DFT results

| Crystal | Space group | System | lab value | Functional | Remark | Result |
|---|---|---|---|---|---|---|
| Ti6P (titanium phosphide) | P-31m | - | - | r2SCAN | - | DOS near EF (about ±0.2 eV) 0.580 states/eV per atom |
| Zr2ZnN (zirconium zinc nitride) | R-3m | - | - | PBEsol | - | DOS near EF (about ±0.2 eV) 0.577 states/eV per atom; mean Fermi velocity ⟨vF⟩ 3.463 10⁵ m/s; Hill-averaged shear modulus GH 59.45 GPa; modulus of elasticity (Hill average) 155.6 GPa; elastic modulus C11 268.6 GPa; elastic modulus C12 67.00 GPa |
| TiMnTe4 (titanium manganese telluride) | P-3m1 | - | - | r2SCAN+rVV10 | - | DOS near EF (about ±0.2 eV) 0.489 states/eV per atom; DOS spin polarization near EF 53.44 %; maximum local spin moment 3.621 Bohr magnetons |
| Mn2B (manganese boride) | I4/mcm | - | - | PBEsol | - | DOS near EF (about ±0.2 eV) 0.801 states/eV per atom |
| intermetallic CoPd3 | P4/mmm | +1% biaxial strain in the (001) plane | unstrained CoPd3 (phase not stated): ordered moment = 2 μB (for Co, neutron diffraction) | HSE06 | - | DOS near EF (about ±0.2 eV) 0.347 states/eV per atom; DOS spin polarization near EF -25.03 %; maximum local spin moment 2.519 Bohr magnetons; ⟨σ∥⟩ (tension positive) 1.454 GPa |
| intermetallic NbAu2 | P6/mmm | - | - | r2SCAN+rVV10 | - | DOS near EF (about ±0.2 eV) 0.291 states/eV per atom; mean Fermi velocity ⟨vF⟩ 6.550 10⁵ m/s |
| intermetallic TiPdCu | I4mm | on the lattice of HfPdCu | - | HSE06 | - | DOS near EF (about ±0.2 eV) 0.385 states/eV per atom; mean Fermi velocity ⟨vF⟩ 4.537 10⁵ m/s |
| MgAgZn2Se4 (magnesium silver zinc selenide) | I-42m | - | - | PBEsol | doubtful: the average over energy may be far from the value at the Fermi level itself, and can even change the other way | DOS near EF (about ±0.2 eV) 0.565 states/eV per atom |
| intermetallic Cu2NiSn | P4/mmm | - | - | HSE12s | - | DOS near EF (about ±0.2 eV) 0.280 states/eV per atom; mean Fermi velocity ⟨vF⟩ 10.71 10⁵ m/s |
| Zr3N2 (zirconium nitride) | R-3m | - | - | r2SCAN | - | DOS near EF (about ±0.2 eV) 0.426 states/eV per atom |
| Eu2O2Se | P-3m1 | -2% uniaxial strain along [11-20] | - | SCAN+rVV10 | - | DOS near EF (about ±0.2 eV) 0.893 states/eV per atom; DOS spin polarization near EF 95.28 %; maximum local spin moment 6.125 Bohr magnetons |
| intermetallic Ni2Ga2Al | P-3m1 | +0.5% biaxial strain in the (0001) plane | - | SOGGA | - | DOS near EF (about ±0.2 eV) 0.274 states/eV per atom; energy difference ΔE with respect to the unstrained lattice 0.570 meV atom⁻¹; ⟨σ∥⟩ (tension positive) 1.602 GPa |
| TiHf3CN3 | I4mm | - | - | HSE06 | - | DOS near EF (about ±0.2 eV) 0.239 states/eV per atom |
| Ti4AsInN2 | P-6m2 | on the lattice of Ti4AuInN2 | - | HSEsol | - | DOS near EF (about ±0.2 eV) 0.450 states/eV per atom |
| TiWP (titanium tungsten phosphide) | Pmmn | - | - | vdW-DF-cx | - | DOS near EF (about ±0.2 eV) 0.623 states/eV per atom |
| intermetallic Sc2ZnAl3 | R-3m | -0.75% biaxial strain in the (0001) plane | - | r2SCAN-L | - | DOS near EF (about ±0.2 eV) 0.690 states/eV per atom; energy difference ΔE with respect to the unstrained lattice 1.731 meV atom⁻¹; ⟨σ∥⟩ (tension positive) -1.754 GPa |